Computed values

At the HSE06-D3(BJ)//r²SCAN+rVV10 level, the etch step (*Si)3Si(CH3) + HF(g) → (*Si)2SiF(CH3) + *SiH (HF breaking the Si-Si back bond) on (111)-oriented Si with 100% of its top-layer atoms carrying one CH₃ apiece (A_cell = 1.15 nm²) (remark: not checked against measurements) shows an adsorption energy of the pre-reaction complex (negative if exothermic) of -0.13 eV and a ΔE_rxn from isolated reactants to product of 0.33 eV.